DFT results

DFT (PBEsol) run on Ag2HgSnS3Se (space group P1) finished: volume = 25 Å³/atom